Task: estimate the DFT-r2SCAN result for Ba3ZnMn2O6 (#5).
Answer: theoretical band gap 1.6 eV

Q: What does DFT-r2SCAN give for LiIn2F7 (#67)?
A: The theoretical band gap is 5.3 eV.

Q: What does DFT-r2SCAN give for Pr2Mn2O3Se2 (#139) (remark: 4f levels left out)?
A: The theoretical band gap is 1.3 eV.

Measurements on Li4GeS4 (orthorhombic, Pnma) find a band gap of 4.13 eV.
Task: estimate the DFT-r2SCAN result for Li4GeS4 (#82).
Answer: theoretical band gap 3.2 eV

Q: What does DFT-PBE give for ZnSO4 (#7)?
A: The theoretical band gap is 4.4 eV.

Q: What does DFT-r2SCAN give for K3Ba3CrAs4 (#186)?
A: The theoretical band gap is 0.0 eV.

Q: What does DFT-HSE06 give for CaC2O5 (#167)?
A: The theoretical band gap is 7.6 eV.

Task: estimate the DFT-PBE result for CsIF6 (#148).
Answer: theoretical band gap 4.1 eV